compound	system	theory	remark	a_iso(²⁷Al) [MHz]	b(²⁷Al) = (A_∥ − A_iso)/2 [MHz]
sapphire (alumina)	interstitial Cu atom, charge +2, spin 1/2, about Ci symmetry, nucleus: Al with 6 O at 1.82 to 2.08 Å, 2.84 Å from the atom with the most spin, mean of 2 alike	r2SCAN on HSE06 geometries	the isotropic part lacks core polarization	-2.43	0.64